Crystal, Symmetry, Case, Method, Remark, Result
amorphous SiO2 with 4.1 OH per nm², -, "reaction O-H* + O-Si(nPr)Cl2* → (O)2Si(nPr)Cl* + HCl (later ligand exchange; following O-H* + Si(nPr)Cl3 → O-Si(nPr)Cl2* + HCl; the grafted Si is bonded to one O of the surface), 1.45 nm² cell", RPBE//r²SCAN+rVV10, r2SCAN+rVV10 missed its lab check on barriers; a higher saddle may lie on the way; one patch of a glass that a learned potential made, energy barrier 1.40 eV; reverse activation barrier measured from the adsorbed final state 1.28 eV
amorphous Si3N4 with 4.3 NH2 and 4.3 NH per nm², -, "etch step (*N)2(*NH)SiF + HF(g) + H2O(g) → (*N)(*NH)SiF2 + *NH + H2O(g) (HF breaking the Si-N back bond (to *N), with H2O as the proton's relay), at the Si that starts bonded to F at 1.61, N at 1.70, N at 1.78 and N at 1.82 Å, whose 1.78 Å bond breaks, 1.16 nm² cell", r²SCAN+rVV10, "its edge-sharing tetrahedra may be unusually reactive; one patch of a glass that a learned potential made; one site of one small amorphous model; the surface is metastable, as it has a lower form", ZPE correction to the reaction energy (separated reactants → separated products) 0.15 eV
Pt_4 on single-layer MoS₂, -, "most stable structure located, not reacted with the substrate", rev-vdW-DF2, the same calculation in r2SCAN+rVV10 missed its lab check, "cluster binding energy per atom vs. separated adatoms on the surface (positive = bound) 0.86 eV; reaction energy for cluster(N) → cluster(N−1) + isolated adatom, all adsorbed 1.83 eV; energy per atom relative to the bulk metal 1.96 eV; E_frag (2 + 2 atoms, fragments adsorbed) 2.84 eV"
La in place of Hf at the 180° domain wall on (010) in polar orthorhombic (Pca21) Hf0.5Zr0.5O2, -, "with the tetragonal pattern reversed and the polar layers in register, which is locally Pbca, cations ordered in planes that alternate along c, charge -1, defect at (0, 0, 0) of the non-polar parent's cell, one defect per 53 Å² of wall", r²SCAN+rVV10, -, shortest La bond length at the most stable site at the domain wall 2.24 Å; AIM charge of La (Bader partitioning) at its optimal site at the domain wall 2.14 e; min. La bond length (preferred domain) 2.23 Å; Bader charge on La in the energetically favored domain 2.14 e
Ge-I, -, "point defect Rh_Ge, spin-polarized, total moment 1 μB at charge state 0 and 0 μB at charge state -1", DD-r²SCAN, "the carrier changes its orbital on the way; such barriers missed their lab check, and real ones can be far lower", Marcus barrier height for electron trapping at the defect with charge 0 0.01 eV; Marcus barrier height for hole trapping at the defect with charge -1 0.14 eV
"aqueous conversion of [Fe(C6H5O7)(H2O)3] (octahedral, sextet, ligand bound by 1 alcohol O and 2 carboxyl O, protonated at carboxyl O) to [Fe(C6H6O7)(OH)(H2O)2] (octahedral, sextet, ligand bound by 1 alcohol OH and 2 carboxyl O, protonated at carboxyl O and coordinated alcohol O)", -, "balanced by liquid water; ligand, in any protonation state: citrate", LC-ωPBE-D3(BJ)/SMD//B3LYP-D4 with no outer waters, not checked against measurements, standard Gibbs energy change at 25 °C 16.4 kJ mol⁻¹
bare rutile SnO2(110), -, "etch step HBr(g) → Br (on 1 Sn) + H (on 1 O) (HBr splitting its H-Br bond, starting over Sn and O), 1.29 nm² cell", r²SCAN+rVV10, sensitive to the slab's thickness, vacuum-aligned HOMO level of the starting slab -7.83 eV; E_LUMO − E_vac of the slab before reaction -6.43 eV; dipole change Δμ per cell along the outward surface normal (adsorbed-product state minus starting surface) 0.02 e Å
MoOI2 adsorbed on Mo(110), -, -, r²SCAN+rVV10//rev-vdW-DF2, "the same calculation in rev-vdW-DF2 missed its lab check; some starts fell apart, so it may be short-lived", "adsorption energy, with more negative values meaning stronger binding -6.53 eV; ΔE_f [Mo(s), HI(g), H₂O(g), H₂(g) reference] -5.73 eV"
the gas-phase protolysis Ru(dmpd)2 + HCOOH → Ru(HCOO)(dmpd) + Hdmpd, -, "Hdmpd: 2,4-dimethyl-1,3-pentadiene, dmpd: 2,4-dimethylpentadienyl", transition-state theory with Eckart tunneling on PW6B95-D3(BJ)//ωB97X-D3(BJ), "the same calculation in ωB97M-V missed its lab check on rates; part of the path wasn't followed, so the barrier may be higher", log₁₀[k_∞(100 °C)/(cm³ molec⁻¹ s⁻¹)] -21.2; log₁₀[k_∞(200 °C)/(cm³ molec⁻¹ s⁻¹)] -19.9; log₁₀[k_∞(300 °C)/(cm³ molec⁻¹ s⁻¹)] -19.0; log₁₀[k_∞(400 °C)/(cm³ molec⁻¹ s⁻¹)] -18.4
"amorphous MoO₃ with an OH density of 4.1 nm⁻², as a model of native Mo oxide", -, "reaction SiMe3(NMe2) → SiMe3* + NMe2* (SiMe3(NMe2) = (dimethylamino)trimethylsilane), 1.46 nm² surface unit cell", r²SCAN+rVV10, this method missed its lab check on barriers; one patch of a glass that a learned potential made, energy of the transition state with respect to the separated reactants 0.18 eV
ZrTiTe₄, "P2/m, #10", "crystal structure from r²SCAN, cell edges b, c, a in order of increasing length", r²SCAN + spin-orbit coupling, "without dispersion, so weakly bound layers or chains may lie too far apart", average carrier speed at the Fermi level 3.75 ×10⁵ m/s
Hf impurity at the coincidence interface of (111)-oriented Cu and (0001)-oriented Ru, -, "solute coverage 1 atom per 0.72 nm², 13:12 coincidence cell, 16.1° rotation, Ru strained -2.7% and -2.7%", RPBE, "not checked against measurements; an idealized interface, with no sites tried inside the Ru", "E_seg,min (from a bulk Cu substitutional site, negative if bound) -0.91 eV"
Nb at the Mo(110)/TiN(111) coincidence interface with N-terminated TiN, -, "on the most strongly compressed Mo site, 0.98 nm²/solute, 14:13 matched surface cells, rotated 0.8°, TiN strained by 0.2%/-2.7%", r²SCAN, "not checked against measurements; an idealized interface, with no sites tried inside the TiN", segregation energy relative to a substitutional site in bulk Mo (negative = favorable segregation) -0.64 eV
Ca-Ti co-doped wurtzite AlN with 12.5% Ca and 12.5% Ti on the cation sites, -, "cell relaxed to zero stress, single Al₃₆Ca₆Ti₆N₄₈ SQS, all units switched together via the layered hexagonal phase", HSE06 on r²SCAN+rVV10 geometries, not checked against measurements, polarization switching barrier 168.5 meV per formula unit
gas-phase dissociative ionization e⁻ + ZnCl(dmp) → Zn(dmp)⁺ + Cl + 2 e⁻, -, dmp: 3-dimethylaminopropyl, B2GP-PLYP-D3(BJ)//ωB97X-D3(BJ), not checked against measurements, reaction threshold energy from thermochemistry at 0 K 10.46 eV
pair of neutral Zr and Cd atoms in vacuum, -, "lowest electronic state found, head-on collision, vs. center-of-mass energy", scalar-relativistic MP2, not checked against measurements, classical turning point at 1000 eV 0.691 Å; classical turning point at 3000 eV 0.4878 Å